compound & symmetry & system & functional & remark & result \\
\hline
NaAgYInI$_6$ & R3, No. 146 & - & PET-MAD-S 1.6 (machine-learned potential) & - & softest optical mode frequency at q = 0 (negative if unstable) 30.25 1/cm \\
InGa$_2$Al$_3$Sb$_6$ & P3m1, No. 156 & - & DFT-PBEsol & - & ΔE$_f$ -0.10 eV per atom \\
ZrTi$_3$C$_2$S$_2$ & P3m1, No. 156 & - & DFT-PBEsol & without LO-TO splitting & highest-frequency Γ mode without LO–TO splitting 617 1/cm \\
Ta$_2$MoLi & P4/mmm, No. 123 & lattice parameters set to Ta$_2$MoZn values & DFT-PBEsol & - & density of states within about 0.2 eV of the Fermi energy 0.812 states/eV per atom; average v$_F$ 3.708 10⁵ m/s; Drude plasma energy ħω_p averaged over directions 5.461 eV; intraband plasma energy for polarisation parallel to the basal plane 5.601 eV; Drude plasma energy ħω_p along the c axis 5.171 eV; orientation-averaged ρλ product 8.528 10⁻¹⁶ Ω m² \\
Hf$_3$AuCu$_2$ & P4/mmm, No. 123 & - & DFT-PBEsol & without LO-TO splitting & highest-frequency Γ mode without LO–TO splitting 149 1/cm \\
Ga$_3$NAs$_2$ & P3m1, No. 156 & - & PET-OMat-S (machine-learned potential) & without LO-TO splitting & highest-frequency Γ mode without LO–TO splitting 573 1/cm \\
In$_4$GaBAs$_6$ & C222, No. 21 & - & DFT-PBEsol & - & K$_0$ 65 GPa \\
LaAuGa$_3$ & I4mm, No. 107 & - & DFT-PBEsol & - & phonon-limited in-plane resistivity ρ$_{ab}$ at 300 K 20.25 micro-ohm cm; ρ$_{ph}$(300 K) along c 23.51 micro-ohm cm; e-ph coupling constant 0.322; mean free path of electrons at 300 K 10.88 nm \\
CsLiMnTe2 & I-4m2 & +0.8% biaxial strain in the (001) plane & DFT-HSE06 & not the ground state & largest single-site spin moment (m$_{max}$) 4.654 μB; E$_{strained}$ − E$_{unstrained}$ 0.548 meV/atom; average in-plane normal stress (+ tensile, − compressive) 0.326 GPa \\
SnTiO$_3$ & P2$_1$/m, No. 11 & - & rVV10 & - & S-wave velocity of the polycrystalline material 2.353 km/s; Debye characteristic temperature from elastic data 316.2 K \\
NbCu$_3$ & P6$_3$/mmc, No. 194 & - & WC & - & density of states within about 0.2 eV of the Fermi energy 0.948 states/eV per atom \\
CdSiN$_2$ & R$\bar{3}$m, No. 166 & - & AM05 & - & density of states within about 0.2 eV of the Fermi energy 0.208 states/eV per atom; average v$_F$ 2.475 10⁵ m/s \\